First-principles data

Within HSE06, a neutral W vacancy (site 1 of 2) in W2TiMoTe8 (space group Pmm2) (24-atom cell, from the pure elements) (remark: doubtful: it includes the strain energy of another functional's geometry) is found to have a formation energy of 3.11 eV.

Within r2SCAN, the (010) ordered Cs0.4Li0.6I surface (space group C2/m) (7.0 Å thick) is found to have a surface energy of 0.15 J/m2.

Within HSE06, Cu_i^{0} in Sr2Cu4ZnSi3 (space group P-4m2) (30-site supercell) is found to have a density of states within about 0.4 eV of the Fermi level of 0.309 states/eV per atom.

the (001) VW2Si6 surface (space group C222) (6.4 Å thick) was studied in HSE06 (remark: doubtful: it includes the strain energy of another functional's geometry), where its surface energy equals 2.40 J/m2.

Within r2SCAN, Pt4Ag5 (space group I4/mmm) is found to have a density of states within about 0.2 eV of the Fermi level of 0.535 states/eV per atom.

Within r2SCAN, a neutral Se vacancy (site 4 of 4) in CsCr5Se8 (space group C2/m) (28-atom cell) is found to have a net spin moment of the cell of 32 μB and a largest spin moment on one atom of 3.618 μB.

A neutral Si vacancy (site 1 of 3) in NbTi5Si6 (space group Immm) (24-atom cell) was studied in r2SCAN, where its mean outward shift of the defect site's first shell of neighbours equals -0.008 Å and its largest shift of a host atom equals 0.060 Å.

Within HSE06, Ag5Al3 (space group Cm) is found to have a density of states within about 0.4 eV of the Fermi level of 0.190 states/eV per atom.